DFT results

Σ51 (551)[1-10] symmetric tilt grain boundary in fcc Cu, tensile loading along the GB normal, 0 K, lateral cell constrained, 48 sites, minimum in-plane width 2.5 Å, GBs 12 Å apart, E_cut = 450 eV, strain referred to the clean bicrystal length by DFT-r2SCAN -> distance between the Cu-Cu neighbours that the load stretches most (at 0% strain) 2.49 Å, radius of the largest void, to the nearest nucleus (at 0% strain) 2.0 Å